{"formula": "Hf4Se5S3", "sg": "Pm", "xc": "HSE06+D3(BJ)", "orientationally averaged effective hole mass (harmonic average) [m₀]": 0.289, "E_mix (ref. HfS2 and HfSe2, both R-3m) [meV/atom]": 3.753}
{"formula": "Cs2Sb", "sg": "Pnma", "xc": "r2SCAN", "formation energy per atom [eV per atom]": -0.59}
{"formula": "CoNi2Zn", "sg": "I4/mmm", "xc": "MACE-MPA-0 (machine-learned potential)", "volume [Å3/atom]": 11.6}
{"formula": "MgAg2GeSe4", "sg": "I-4", "case": "(100) face, film thickness 5.9 Å", "xc": "PBEsol", "IP [eV]": 5.59}